Computed values

With r²SCAN, we obtain for Ge incorporated on the Si sublattice (site 1 of 2) in PtPdSi2 (#11) (12.5% Ge doping) a lattice constant a of 5.621 Å, a lattice constant b of 3.566 Å, a lattice constant c of 6.040 Å, a mean distance from the doped site to its 8 nearest neighbours of 2.657 Å and a change in volume per atom of 1.177 %.
With PBE, we obtain for In substituting for Si (next to 5 Si and 5 W) in W3MoSi8 (Pmmm) (1 in 16) a lattice constant a of 3.246 Å, a lattice constant b of 6.502 Å, a lattice constant c of 7.987 Å, a mean distance from the doped site to its 10 nearest neighbours of 2.728 Å and a change in volume per atom of 2.866 %.